## CoCuAl (F-43m), Li substituting for Cu, 1 in 16
r²SCAN results
cell length a: 5.583 angstrom
average bond length at the dopant site (8 nearest neighbors): 2.404 angstrom
relative change in volume per atom: 5.722 %

## HfTa4Nb5 (P4/mmm), (101) surface, 9.7 Å film
rev-vdW-DF2 results
remark: doubtful: it includes the strain energy of another functional's geometry
γ_surf: 2.56 J/m2

## CrN (P63/mmc), (11-20) surface, 6.6 Å film
PBEsol results
remark: doubtful
DOS within ~0.2 eV of E_F: 0.721 states/eV per atom
spin polarisation near the Fermi level: 1.70 %
highest spin magnetic moment among all atomic sites: 0.944 μB

## monoclinic La₃NiCu₃ (C2/m), (100) surface plane, 10.0 Å film
PET-OMat-S (machine-learned potential) results
γ_surf: 0.90 J/m2

## tetragonal ordered FeGa₀.₂Al₀.₈ (P4/mmm)
PBEsol results
lowest Γ-point phonon frequency excluding acoustic modes (imaginary reported as negative): 104.4 cm⁻¹

## Y2ZrIr3 (P63/mmc), (10-10) surface, 9.8 Å film
PBEsol results
DOS within ~0.2 eV of E_F: 0.697 states/eV per atom

## cubic SnF₃ (Fm3̄m), Pb(Sn) center (site 2 of 2), 1 in 8
HISS results
calculated largest gap near E_F: 5.026 eV
calculated energy gap between occupied and unoccupied states: 5.026 eV

## Pt8ZnCd5Al2 (Amm2)
PBEsol results
enthalpy of formation: -0.50 eV/atom

## rhombohedral Ti₃Ni₄ (R3̄), Na(Ni) center (14-fold site), 1 in 16
r²SCAN results
cell length a: 11.21 angstrom
c-axis lattice parameter: 5.099 angstrom
average bond length at the dopant site (14 nearest neighbors): 2.831 angstrom
relative change in volume per atom: 2.823 %

## hexagonal MnFeSi (P6̄2m), (101̄0) surface plane, 21.8 Å film
PBEsol results
DOS within ~0.2 eV of E_F: 0.788 states/eV per atom
spin polarisation near the Fermi level: 16.14 %
highest spin magnetic moment among all atomic sites: 3.153 μB

## monoclinic Cs₃RbTeSSe₄ (Cm)
PBEsol results
CBM effective mass: 0.47 m_e

## hexagonal ZrOs₃B₂ (P6/mmm)
PBEsol results
density: 14.90 g/cm^3
mean nearest-neighbour distance: 2.289 angstrom
cell length a: 5.466 angstrom
c-axis lattice parameter: 2.943 angstrom
mean interatomic distance between osmium and its 4 nearest neighbouring atoms: 2.158 angstrom